Computed values

Q: What does HSE give for MgV2S4 (Pnnm) (at the lattice parameters of MgNb2S4)?
A: The mean NN distance is 2.418 Å and the mean distance d_avg of the 6 nearest atoms from the V site is 2.404 Å.

Task: estimate the HSE result for ZrTiN2 (Cm).
Answer: electronic DOS in a window of about ±0.4 eV centered on the Fermi energy 0.323 states/eV per atom